First-principles data

Mn2Rh in Cmcm; r²SCAN, with independent particles; film extinction coefficient at 193 nm 1.98; thin-film refractive index (n) at λ = 193 nm 0.98; absorber thickness for OD = 3 at λ = 193 nm 57 nm
thulium (Tm) in R-3m; DFT (r2SCAN) (remark: 4f moments left out); maximum atomic magnetic moment μ_max 0.26 μB; magnetisation μ0M 0.00 T; magnitude of the spin polarization at the Fermi level 0.00 %; energy of the lowest non-ferromagnetic order relative to the ferromagnetic state -32 meV per magnetic atom [observed: Tm (hexagonal, P63/mmc): ordered moment 7 μB (for Tm, neutron diffraction); Tm (phase not stated): saturation magnetisation 2.7 T (4 K)]
GaSiTe in R-3m; r²SCAN+D4; calculated density 4.67 g cm⁻³; energy relative to competing phases 26 meV/atom
AgGaMg2Te4 in I-42m; hybrid DFT (HSE06); magnetization M 0.00 μB per atom